- ordered Sn0.5Ge0.5Te [R3m], temperature: 600, bands: hse06, carriers: electrons, doping: 19: perturbation theory (r2SCAN) ε_∞ (AMSET input) 32.5
- Sc3AsSe2 [Immm]: anisotropic Eliashberg theory in r2SCAN superconducting transition temperature from anisotropic Eliashberg theory in r2SCAN, including any correction for spin-orbit coupling 0.2 K
- PdYSi2 [Cmcm], (131) face: r2SCAN+rVV10 WF 4.3 eV
- Sc6NiN4 [I4/mmm]: r2SCAN bulk modulus B_0 161 GPa
- PbLuCuSe2S [Pnma]: HSE06 cell volume per atom 23 Å³ per atom
- Sn17Te7S24Cl20 [P1], no spin: r2SCAN+rVV10 E_f -0.7 eV atom⁻¹
- MnP-type IrSi [Pnma]: HSE06, intrinsic part, bands filled at 300 K intrinsic spin Hall conductivity calculated with HSE06 129 ħ/e S/cm, HSE06 spin Hall conductivity with spin polarization parallel to the spin current 172 ħ/e S/cm
- Bi4FeMn3 [P-3m1]: r2SCAN theoretical electronic band gap 0.0 eV